When substitutional N on the O site in amorphous Ga-Zn-O (Ga:Zn = 5:1) (O site, first coordination shell in the undefected structure: 3 Ga at 1.84, 1.88, 1.90 Å) is calculated with HSE06 (remark: a learned potential made the glass; not checked against measurements, and a related check on crystals missed; one site in one model), the transition level (+1/-1) above Ev is 1.70 eV.